With PBE0-D3(BJ), we obtain for gaseous Ca(OiPr)2 a d(Ca-O), centre to ligand of 2.025 angstrom, a q(Ca) of the central atom, IAO of 1.90 e and a QTAIM charge on the central Ca of 1.63 e.